amorphous Ga-Zn mixed oxide with a molar Ga-to-Zn ratio of 2:1, O atom (bonded to 2 Ga and 1 Zn; 2.35 Å from the defect) at interstitial H (charge -1; as H on metal; nearest metals Ga at 1.6 Å, Ga at 2.0 Å, Ga at 2.5 Å, Ga at 3.1 Å and Zn at 3.4 Å)
functional: DFT (r2SCAN)
remark: not checked against measurements; a learned potential made the glass; usually not the lowest form at this charge; without the cell's charged background, about 0.2 eV higher per unit of positive charge; with the core hole its sign may differ
initial-state chemical shift of the O 1s binding energy from its mean in the defect-free film: -0.14 eV
initial-state contribution to the O 1s binding energy shift, referenced to the same atom with no defect present: -0.19 eV

amorphous Ga-Zn mixed oxide with a molar Ga-to-Zn ratio of 5:1, O atom (bonded to 3 Ga; 3.22 Å from the defect) at an O vacancy (charge +2; the missing O was bonded to 3 Ga; nearest metals Ga at 1.9 Å, Ga at 2.2 Å, Ga at 2.3 Å, Ga at 3.0 Å and Ga at 3.5 Å)
functional: DFT (r2SCAN)
remark: not checked against measurements; a learned potential made the glass; without the cell's charged background, about 0.2 eV higher per unit of positive charge; with the core hole its sign may differ
initial-state chemical shift of the O 1s binding energy from its mean in the defect-free film: 0.62 eV
initial-state contribution to the O 1s binding energy shift, referenced to the same atom with no defect present: 0.12 eV

amorphous In-Ga-Zn-O (In:Ga:Zn = 3:1:1), O atom (bonded to 1 In and 2 Ga; 2.68 Å from the defect) at interstitial H (charge -1; as H on metal; nearest metals In at 1.8 Å, In at 2.0 Å, Ga at 3.2 Å, Zn at 3.3 Å and Ga at 3.5 Å)
functional: DFT (r2SCAN)
remark: not checked against measurements; a learned potential made the glass; usually not the lowest form at this charge; without the cell's charged background, about 0.2 eV higher per unit of positive charge; with the core hole its sign may differ
initial-state chemical shift of the O 1s binding energy from its mean in the defect-free film: 0.14 eV
initial-state contribution to the O 1s binding energy shift, referenced to the same atom with no defect present: -0.12 eV

amorphous In-Ga mixed oxide with a molar In-to-Ga ratio of 1:2, O atom (bonded to 3 Ga; 2.72 Å from the defect) at interstitial H (charge -1; as a hydroxyl; nearest metals Ga at 2.4 Å, Ga at 2.4 Å, Ga at 2.5 Å, Ga at 2.7 Å and In at 2.9 Å)
functional: DFT (r2SCAN)
remark: not checked against measurements; a learned potential made the glass; metals trap two of the electrons, and in HSE06 such forms are almost never as stable as charge +1; includes a lasting rearrangement of the glass; without the cell's charged background, about 0.2 eV higher per unit of positive charge; with the core hole its sign may differ
initial-state chemical shift of the O 1s binding energy from its mean in the defect-free film: 0.88 eV
initial-state contribution to the O 1s binding energy shift, referenced to the same atom with no defect present: 0.07 eV

amorphous Ga-Zn oxide (Ga:Zn = 1:2), O atom (bonded to 2 Ga and 1 Zn; 3.28 Å from the defect) at interstitial H (charge -1; as a hydroxyl; nearest metals Ga at 2.3 Å, Zn at 2.4 Å, Zn at 2.6 Å, Zn at 2.7 Å and Zn at 3.0 Å)
functional: DFT (r2SCAN)
remark: not checked against measurements; a learned potential made the glass; metals trap two of the electrons, and in HSE06 such forms are almost never as stable as charge +1; includes a lasting rearrangement of the glass; without the cell's charged background, about 0.2 eV higher per unit of positive charge; with the core hole its sign may differ
initial-state chemical shift of the O 1s binding energy from its mean in the defect-free film: -0.13 eV
initial-state contribution to the O 1s binding energy shift, referenced to the same atom with no defect present: -0.26 eV

amorphous In-Ga-Zn-O (In:Ga:Zn = 2:1:1), O atom (bonded to 2 In and 2 Zn; 3.15 Å from the defect) at an O vacancy (charge 0; the missing O was bonded to 1 In and 2 Ga; nearest metals Ga at 1.1 Å, Ga at 1.7 Å, In at 2.6 Å, In at 3.0 Å and Zn at 3.3 Å)
functional: DFT (r2SCAN)
remark: not checked against measurements; a learned potential made the glass; with the core hole its sign may differ
initial-state chemical shift of the O 1s binding energy from its mean in the defect-free film: 0.64 eV
initial-state contribution to the O 1s binding energy shift, referenced to the same atom with no defect present: -0.03 eV

amorphous In-Ga-Zn-O (In:Ga:Zn = 2:3:1), O atom (bonded to 1 In, 1 Ga and 1 Zn; 3.63 Å from the defect) at an O vacancy (charge +2; the missing O was bonded to 1 In and 2 Ga; nearest metals Ga at 1.9 Å, In at 2.0 Å, Ga at 2.2 Å, In at 2.9 Å and Ga at 3.6 Å)
functional: DFT (r2SCAN)
remark: not checked against measurements; a learned potential made the glass; includes a lasting rearrangement of the glass; without the cell's charged background, about 0.2 eV higher per unit of positive charge; with the core hole its sign may differ
initial-state chemical shift of the O 1s binding energy from its mean in the defect-free film: 0.43 eV
initial-state contribution to the O 1s binding energy shift, referenced to the same atom with no defect present: 0.44 eV

amorphous In-Ga-Zn-O (In:Ga:Zn = 10:1:1), O atom (bonded to 3 In; to 3 In and 1 Zn without the defect; 2.74 Å from the defect) at an O vacancy holding one H (charge -1; as H on metal; the missing O was bonded to 3 In; nearest metals In at 1.8 Å, In at 2.2 Å, In at 2.2 Å, In at 2.9 Å and In at 3.6 Å)
functional: DFT (r2SCAN)
remark: not checked against measurements; a learned potential made the glass; it may ionize in a larger cell; metals trap two of the electrons, and in HSE06 such forms are almost never as stable as charge +1; without the cell's charged background, about 0.2 eV higher per unit of positive charge; with the core hole its sign may differ
initial-state chemical shift of the O 1s binding energy from its mean in the defect-free film: -0.10 eV
initial-state contribution to the O 1s binding energy shift, referenced to the same atom with no defect present: -0.35 eV

amorphous Ga-Zn oxide (Ga:Zn = 1:5), O atom (bonded to 4 Zn; 3.81 Å from the defect) at interstitial H (charge -1; as a hydroxyl; nearest metals Zn at 2.3 Å, Zn at 2.5 Å, Zn at 2.8 Å, Zn at 3.0 Å and Zn at 3.4 Å)
functional: DFT (r2SCAN)
remark: not checked against measurements; a learned potential made the glass; metals trap two of the electrons, and in HSE06 such forms are almost never as stable as charge +1; includes a lasting rearrangement of the glass; without the cell's charged background, about 0.2 eV higher per unit of positive charge; with the core hole its sign may differ
initial-state chemical shift of the O 1s binding energy from its mean in the defect-free film: 0.37 eV
initial-state contribution to the O 1s binding energy shift, referenced to the same atom with no defect present: 0.08 eV

amorphous In-Ga-Zn oxide (In:Ga:Zn = 1:3:2), O atom (bonded to 2 Ga and 1 Zn; 3.76 Å from the defect) at interstitial H (charge -1; as a hydroxyl; nearest metals Ga at 2.4 Å, Ga at 2.7 Å, Ga at 2.7 Å, Zn at 2.7 Å and Zn at 2.7 Å)
functional: DFT (r2SCAN)
remark: not checked against measurements; a learned potential made the glass; metals trap two of the electrons, and in HSE06 such forms are almost never as stable as charge +1; includes a lasting rearrangement of the glass; without the cell's charged background, about 0.2 eV higher per unit of positive charge; with the core hole its sign may differ
initial-state chemical shift of the O 1s binding energy from its mean in the defect-free film: 0.08 eV
initial-state contribution to the O 1s binding energy shift, referenced to the same atom with no defect present: -0.05 eV

amorphous In-Zn mixed oxide with a molar In-to-Zn ratio of 1:1, O atom (bonded to 4 In; 3.60 Å from the defect) at interstitial H (charge -1; as a hydroxyl; nearest metals In at 2.6 Å, In at 2.7 Å, In at 3.2 Å, In at 3.2 Å and In at 3.4 Å)
functional: DFT (r2SCAN)
remark: not checked against measurements; a learned potential made the glass; it may ionize in a larger cell; metals trap two of the electrons, and in HSE06 such forms are almost never as stable as charge +1; without the cell's charged background, about 0.2 eV higher per unit of positive charge; with the core hole its sign may differ
initial-state chemical shift of the O 1s binding energy from its mean in the defect-free film: -0.14 eV
initial-state contribution to the O 1s binding energy shift, referenced to the same atom with no defect present: -0.13 eV

amorphous In-Zn mixed oxide with a molar In-to-Zn ratio of 5:1, O atom (bonded to 3 In; 3.26 Å from the defect) at an O vacancy holding one H (charge +1; as H on metal; the missing O was bonded to 3 In; nearest metals In at 2.0 Å, In at 2.3 Å, In at 2.3 Å, Zn at 3.0 Å and In at 3.4 Å)
functional: DFT (r2SCAN)
remark: not checked against measurements; a learned potential made the glass; without the cell's charged background, about 0.2 eV higher per unit of positive charge; with the core hole its sign may differ
initial-state chemical shift of the O 1s binding energy from its mean in the defect-free film: -0.46 eV
initial-state contribution to the O 1s binding energy shift, referenced to the same atom with no defect present: 0.20 eV